Calculated properties

Compound & Symmetry & Case & Functional & Remark & Result \\
\hline
SrScS$_2$ & Imma & C2/m order & r2SCAN & - & cell volume per atom 22.1 Å³ per atom \\
Ge$_2$Si$_7$C & Imm2 & - & PET-OMat-S (machine-learned potential) & - & cell volume per atom 18.8 Å³ per atom \\
Ti$_3$Mo$_2$C$_2$N$_3$ & R3m & at 5 GPa & r2SCAN & - & cell length a 3.001 Å; cell length c 37.48 Å; density ρ 6.845 g/cm3; average distance from each atom to its closest neighbor 2.120 Å; average distance from the Ti site to its 6 nearest neighbors 2.117 Å \\
BaCaBiBr & R-3m & - & HSE06 & doubtful: it includes the strain energy of another functional's geometry & E$_{form}$ -1.61 eV atom⁻¹ \\